Calculated properties

HSE06 predicts that HfSiO₄ (Cmmm, no. 65) (-2.4% biaxial strain in the (010) plane) has a longest distance from Hf to its first shell of neighbours of 2.092 Å and a strain normal to the (010) plane of 0.407 %.